Calculated properties

Q: What does r²SCAN give for Hf4PdPt [#123]?
A: The elastic constant (C11) is 251 GPa, the elastic constant (C12) is 100 GPa, the elastic constant (C13) is 126 GPa, the elastic constant (C33) is 171 GPa, the elastic constant (C44) is 78.5 GPa and the elastic constant (C66) is 68.0 GPa.

Task: estimate the r²SCAN result for Mg5Au6Ga [#71].
Answer: elastic constant (C44) 51.1 GPa, elastic constant (C55) 13.0 GPa and elastic constant (C66) 52.2 GPa

Task: estimate the r²SCAN result for LiEu2Fe2N3 [#15].
Answer: elastic constant (C11) 142 GPa, elastic constant (C12) 44.9 GPa, elastic constant (C13) 69.6 GPa, elastic constant (C22) 185 GPa, elastic constant (C23) 42.4 GPa and elastic constant (C33) 133 GPa

Task: estimate the r2SCAN+rVV10 result for CuInTeS [#160].
Answer: elastic constant (C11) 86.7 GPa, elastic constant (C12) 55.4 GPa, elastic constant (C13) 40.6 GPa, elastic constant (C33) 101 GPa, elastic constant (C44) 18.2 GPa and elastic constant (C14) -8.2 GPa

Q: What does r²SCAN give for CaPtGe [Pnma]?
A: The elastic constant (C11) is 134 GPa, the elastic constant (C12) is 61.9 GPa, the elastic constant (C13) is 67.5 GPa, the elastic constant (C22) is 182 GPa, the elastic constant (C23) is 90.5 GPa and the elastic constant (C33) is 159 GPa.

Q: What does r²SCAN give for La4PdZn3 [P4/mmm]?
A: The elastic constant (C11) is 80.5 GPa, the elastic constant (C12) is 42.4 GPa, the elastic constant (C13) is 42.2 GPa, the elastic constant (C33) is 75.1 GPa, the elastic constant (C44) is 17.5 GPa and the elastic constant (C66) is 31.1 GPa.

Task: estimate the r²SCAN result for Hf2RhSi2 [#127].
Answer: elastic constant (C11) 327 GPa, elastic constant (C12) 122 GPa, elastic constant (C13) 121 GPa, elastic constant (C33) 282 GPa, elastic constant (C44) 133 GPa and elastic constant (C66) 127 GPa

Q: What does r²SCAN give for BaF3 [Pmmn]?
A: The elastic constant (C44) is 13.3 GPa, the elastic constant (C55) is 30.9 GPa and the elastic constant (C66) is 13.5 GPa.

Q: What does r²SCAN give for ZnSc2GeO6 [R3]?
A: The elastic constant (C15) is 0.0 GPa.

Q: What does r²SCAN give for Sc4Ir2PdGa [#166]?
A: The elastic constant (C11) is 212 GPa, the elastic constant (C12) is 108 GPa, the elastic constant (C13) is 95.4 GPa, the elastic constant (C33) is 221 GPa, the elastic constant (C44) is 41.6 GPa and the elastic constant (C14) is -17.2 GPa.

Task: estimate the r²SCAN result for Sr3Ag2Au9 [#71].
Answer: elastic constant (C44) 23.6 GPa, elastic constant (C55) 22.9 GPa and elastic constant (C66) 24.5 GPa

Q: What does r2SCAN+rVV10 give for C36H36N2Si2 [#2]?
A: The elastic constant (C11) is 18.0 GPa, the elastic constant (C12) is 12.6 GPa, the elastic constant (C13) is 9.1 GPa, the elastic constant (C22) is 20.6 GPa, the elastic constant (C23) is 12.8 GPa and the elastic constant (C33) is 14.1 GPa.

Q: What does r²SCAN give for Sr2Ir3PtGa4 [#115]?
A: The elastic constant (C11) is 175 GPa, the elastic constant (C12) is 78.7 GPa, the elastic constant (C13) is 106 GPa, the elastic constant (C33) is 176 GPa, the elastic constant (C44) is 43.9 GPa and the elastic constant (C66) is 41.4 GPa.

Q: What does r2SCAN+U give for Ca3CoNb2O9 [#14]?
A: The elastic constant (C46) is -3.9 GPa.

Q: What does r2SCAN+U+rVV10 give for MnN2F4 [#12]?
A: The elastic constant (C44) is 7.2 GPa, the elastic constant (C55) is 4.3 GPa, the elastic constant (C66) is 4.0 GPa, the elastic constant (C15) is 0.2 GPa, the elastic constant (C25) is 1.8 GPa and the elastic constant (C35) is 0.6 GPa.

Q: What does r²SCAN give for Sc6TeO12 [#148]?
A: The elastic constant (C15) is 14.3 GPa.

Task: estimate the r²SCAN result for SrRu2O8 [#148].
Answer: elastic constant (C11) 53.3 GPa, elastic constant (C12) 11.3 GPa, elastic constant (C13) 2.8 GPa, elastic constant (C33) 79.2 GPa, elastic constant (C44) 5.7 GPa and elastic constant (C14) 3.1 GPa

Q: What does r²SCAN give for ZrRh4Zn2Ge [#123]?
A: The elastic constant (C11) is 295 GPa, the elastic constant (C12) is 139 GPa, the elastic constant (C13) is 173 GPa, the elastic constant (C33) is 252 GPa, the elastic constant (C44) is 85.9 GPa and the elastic constant (C66) is 109 GPa.

Q: What does r²SCAN give for LaN2 [#15]?
A: The elastic constant (C44) is 69.7 GPa, the elastic constant (C55) is 55.3 GPa, the elastic constant (C66) is 38.1 GPa, the elastic constant (C15) is -32.2 GPa, the elastic constant (C25) is 19.4 GPa and the elastic constant (C35) is -3.7 GPa.

Task: estimate the r²SCAN result for Fe13Ge2 [#2].
Answer: elastic constant (C45) -2.7 GPa, elastic constant (C46) 8.5 GPa and elastic constant (C56) 4.2 GPa

Task: estimate the r²SCAN result for Cs2Li2GeO4 [#2].
Answer: elastic constant (C44) 22.6 GPa, elastic constant (C55) 21.6 GPa, elastic constant (C66) 21.4 GPa, elastic constant (C14) -1.8 GPa, elastic constant (C15) 4.6 GPa and elastic constant (C16) -1.3 GPa

Task: estimate the r²SCAN result for Hf2Al3 [#43].
Answer: elastic constant (C11) 259 GPa, elastic constant (C12) 56.3 GPa, elastic constant (C13) 56.2 GPa, elastic constant (C22) 225 GPa, elastic constant (C23) 80.4 GPa and elastic constant (C33) 231 GPa

Q: What does r²SCAN give for InAsO4 [Cmcm]?
A: The elastic constant (C44) is 58.7 GPa, the elastic constant (C55) is 57.9 GPa and the elastic constant (C66) is 32.8 GPa.

Task: estimate the r2SCAN+rVV10 result for C13H5F5O2 [#4].
Answer: elastic constant (C44) 14.1 GPa, elastic constant (C55) 5.0 GPa, elastic constant (C66) 5.8 GPa, elastic constant (C15) -1.7 GPa, elastic constant (C25) -0.6 GPa and elastic constant (C35) -0.8 GPa